Computed values

[r2SCAN+rVV10] β-Si3N4(0001) with 6.0 NH2 and 6.0 NH per nm², reaction N-H* + N-SiH(NMe2)2* → (N)2SiH(NMe2)* + HNMe2 (later ligand exchange; following N-H* + SiH(NMe2)3 → N-SiH(NMe2)2* + HNMe2; the grafted Si is bonded to one NH of the surface), 1.50 nm² cell: zero-point correction to the activation barrier = 0.05 eV
[HISS] a-InGaZnO (In:Ga:Zn = 1:4:1) with one O atom replaced by N, site: O, original bonds: O–Ga 1.87 Å, O–Ga 2.10 Å, O–In 2.18 Å (remark: a learned potential made the glass; not checked against measurements, and a related check on crystals missed; a single hole may be bound too weakly; one site in one model): transition level below conduction band (+1/0) = 1.98 eV, transition level below conduction band (0/-1) = 0.53 eV, transition level above valence band (+1/0) = 1.84 eV, transition level above valence band (0/-1) = 3.28 eV
[ωB97M-V//PBE0-D3(BJ)] gas-phase reaction SiH3Me → SiH3 + Me: bond dissociation enthalpy at 298 K = 377.2 kJ/mol, Gibbs energy of reaction at 298 K and 1 bar = 331 kJ/mol, Gibbs energy of reaction at 500 K and 1 bar = 298 kJ/mol, Gibbs energy of reaction at 700 K and 1 bar = 266 kJ/mol
[HSE06 on r2SCAN+rVV10 geometries] monoclinic ZrO2 of space group P21/c doped with Y (6.25% of cation sites) and Ti (3.12% of cation sites), compensated by vacancies on 1.56% of O sites, cell and ions relaxed to zero stress, single Zr29Y2TiO63 SQS cell (remark: not checked against measurements): energy relative to the polar Pca21 phase = -60.4 meV per formula unit
[HSE06] N on O's site in amorphous InGaZnO4 of low density (5.53 g/cm³), at an O site originally bonded to Ga at 1.88 Å, Zn at 1.96 Å, Zn at 2.03 Å, Zn at 2.12 Å, Fermi level at the conduction band minimum, against ½N2 and ½O2 (remark: a learned potential made the glass; not checked against measurements, and a related check on crystals missed; a single hole may be bound too weakly; one site in one model; includes a lasting rearrangement of the glass): formation energy (charge 0) = 4.63 eV
[B2GP-PLYP-D3(BJ)//ωB97X-D3(BJ)] vapor-phase elimination of atomic Br from SiFClBr to give SiFCl (remark: not checked against measurements): bond dissociation energy at 0 K = 2.07 eV
[harmonic transition-state theory on RPBE//rev-vdW-DF2] SiClF3* → SiClF2* + F* on the Si-terminated NbSi2(10-12) surface: log10 of the backward rate constant in s⁻¹ (300 °C, per site at unit coverages) = 5.5, log10 of the reaction probability per collision from the gas (300 °C) = -13.0
[r2SCAN] amorphous In-Zn oxide (In:Zn = 1:3), Zn atom (neighbours O at 1.89, 1.90 and 1.95 Å; H at 1.74 Å; nearest metal Zn at 2.70 Å; 1.74 Å from the defect) at interstitial H (charge 0; as H on metal; nearest metals Zn at 1.7 Å, Zn at 1.9 Å, In at 2.1 Å, In at 2.7 Å and Zn at 3.1 Å) (remark: a learned potential made the glass; the structure isn't a minimum in HSE06; the isotropic part lacks core polarization; this form is never the stable one in HSE06): isotropic ⁶⁷Zn hyperfine coupling = -30.9 MHz, principal ⁶⁷Zn hyperfine value (smallest in size) = -15.7 MHz, principal ⁶⁷Zn hyperfine value (middle in size) = -34.2 MHz, principal ⁶⁷Zn hyperfine value (largest in size) = -42.8 MHz
[DD-r2SCAN] 4H-SiC (P63mc), interstitial Mo, net spin 3 μB at charge +3 and 2 μB at charge +2 (remark: the spin is unsure; such values missed their lab check): emission width at 0 K (electron capture at charge +3) = 0.36 eV
[transition-state theory on optB88-vdW//r2SCAN+rVV10] bare TiN(100) surface, HfCl4 adsorbed on a full inhibitor layer of butanal (bound by butanal → C4H7O* + ½ H2; 5.6 per nm²), less one molecule per cell,, lateral cell area: 1.78 nm² (remark: not checked against measurements; it binds more strongly between the inhibitors; with estimated vibrations): log10 of the rate constant of molecular desorption in s⁻¹ (150 °C) = 11.9, log10 of the rate constant of molecular desorption in s⁻¹ (250 °C) = 12.8
[harmonic transition-state theory on optB88-vdW//rev-vdW-DF2] decomposition of surface-bound SiF(CH3)3 to surface-bound Si(CH3)3 and fluorine adatom on Ir(111) (remark: the same calculation in rev-vdW-DF2 missed its lab check on barriers): log10 of the forward rate constant in s⁻¹ (200 °C) = -1.2, log10 of the forward rate constant in s⁻¹ (300 °C) = 1.1, log10 of the forward rate constant in s⁻¹ (400 °C) = 2.7, log10 of the backward rate constant in s⁻¹ (300 °C, per site at unit coverages) = 8.5, log10 of the reaction probability per collision from the gas (300 °C) = -9.6
[RPBE on rescaled r2SCAN geometries] hexagonal molybdenum phosphide (MoP) (P-6m2, hexagonal), unsupported Ø 0.58 nm nanowire with [2-1-10] axial orientation, made, 6-atom Mo3P3 repeat unit (remark: functionals differ widely on its moments; its moments gain little, and may vanish with more k-points): density of states at the Fermi level = 0.665 states/(eV atom)
[r2SCAN + defect scattering theory] trigonal intermetallic Ni2Al3 (P-3m1, trigonal), substitutional Mg on the Al site, Al (1a) site (remark: not checked against measurements): residual resistivity in the dilute limit (averaged over directions) = 1.84 μΩ cm per at.%, residual resistivity in the dilute limit (along a) = 1.46 μΩ cm per at.%, residual resistivity in the dilute limit (along c) = 2.60 μΩ cm per at.%
[r2SCAN+rVV10] clean Si(111)-2×2 with adatoms, band of the Si-H stretch of SiH bonded to four Si (one mode per cell) at the reacting site after the step SiH3CH3(g) → SiH2CH3* + H* (at an adatom and the nearest rest atom (bare Si and bare Si)), lateral cell size 1.5 nm² (remark: the product may have lower forms): harmonic wavenumber = 2108 cm-1, anharmonic wavenumber (Morse estimate) = 2024 cm-1, harmonic wavenumber with D in place of H = 1518 cm-1
[collision-limit rate theory on CCSD(T)//ωB97X-D3(BJ)] metathesis reaction NbF5 + AlI3 → NbF4I + AlFI2 in the gas phase (remark: not checked against measurements; no saddle was found, and the real rate may be far lower): log10 of an upper bound on the rate constant in cm³ molecule⁻¹ s⁻¹ (100 °C, high-pressure limit) = -9.8, log10 of an upper bound on the rate constant in cm³ molecule⁻¹ s⁻¹ (200 °C, high-pressure limit) = -9.7, log10 of an upper bound on the rate constant in cm³ molecule⁻¹ s⁻¹ (300 °C, high-pressure limit) = -9.7, log10 of an upper bound on the rate constant in cm³ molecule⁻¹ s⁻¹ (400 °C, high-pressure limit) = -9.6
[scalar-relativistic ωB97M-V] an isolated pair of neutral Mo and Bi atoms, lowest electronic state found, head-on collision, by centre-of-mass energy (remark: not checked against measurements): distance of closest approach (at 300 eV) = 1.003 Å, distance of closest approach (at 1000 eV) = 0.749 Å, distance of closest approach (at 3000 eV) = 0.547 Å
[ωB97M-V//ωB97X-D3(BJ)] the gas-phase dissociative ionization e⁻ + InOBr → InBr + O⁺ + 2 e⁻ (remark: not checked against measurements): thermochemical threshold energy at 0 K = 15.91 eV
[r2SCAN] amorphous 2:1:1 indium-gallium-zinc oxide, In atom (bonded to 6 O; 3.75 Å from the defect) at an O vacancy (charge 0; the missing O was bonded to 3 In; nearest metals In at 1.7 Å, In at 1.9 Å, In at 2.3 Å, In at 3.1 Å and Ga at 3.3 Å) (remark: such values missed their lab check, which had only other elements; a learned potential made the glass; the sign means little, as η is near 1): quadrupole coupling C_Q of ¹¹⁵In = 116 MHz, field-gradient asymmetry η = 0.90
[HSE06] polar orthorhombic (Pca21) ZrO2 with Y on 6.25% of the cation sites and compensating vacancies on 1.56% of the O sites, with the dopants filling adjacent cation planes in turn, normal to the polar phase's b axis, stress-free, Zr30Y2O63 cell, single domain, axis 1 the long one and 3 along the polarization as counted from fluorite (remark: not checked against measurements): piezoelectric constant e33 = -1.38 C/m², piezoelectric constant e31 = -1.79 C/m², piezoelectric constant e32 = -1.78 C/m², piezoelectric constant e15 = -0.29 C/m², piezoelectric constant e24 = 0.62 C/m²
[r2SCAN+rVV10//rev-vdW-DF2] decomposition of surface-bound OBO to surface-bound BO and oxygen adatom on Ru(10-15) (remark: not checked against measurements): reaction energy (each species adsorbed separately) = -0.25 eV
[ωB97M-V//r2SCAN+rVV10] AlCl3 adsorbed at the bare (001) face of monoclinic HfO2, molecular adsorbate, areal density 0.95 nm⁻² (remark: not checked against measurements; the surface is metastable, as it has a lower form; at best metastable, as a reacted form is lower in r2SCAN+rVV10): adsorption energy (against half a free Al2Cl6 molecule) = -3.06 eV
[LDA] Gd-doped wurtzite AlN with Gd on 16.7% of cation sites, (0001) film, equibiaxial strain +3%, one SQS realization, cell contents Al40Gd8N48 (remark: the same calculation in r2SCAN+rVV10 missed its lab check): optical permittivity perpendicular to c = 5.26, optical permittivity along c = 5.39
[HSE06 on r2SCAN geometries] InAs (F-43m) with B on 3.12% of the In sites (5.6×10²⁰ cm⁻³), periodic array of neutral dopants, at the undoped r2SCAN+rVV10 lattice, no spin-orbit coupling (remark: not checked against measurements): dopant scattering potential for electrons (rms matrix element times cell volume, between states 0.90 Å⁻¹ apart and 1.27 eV from the band edge) = 230 eV Å³
[HSE06] free-standing InSe monolayer with an Ni adatom (remark: the same atoms are lower as another defect; such sites, shapes and spins missed their lab check): height of the Ni atom above the sheet's outer atomic plane (charge +1) = 0.21 Å, Bader charge of the Ni atom (charge +1) = 0.37 e, distance from the Ni atom to its nearest neighbour, Se (charge 0) = 2.35 Å, Bader charge of the Ni atom (charge 0) = 0.39 e, net spin moment (charge -1) = 1 μB, distance from the Ni atom to its nearest neighbour, Se (charge -1) = 2.37 Å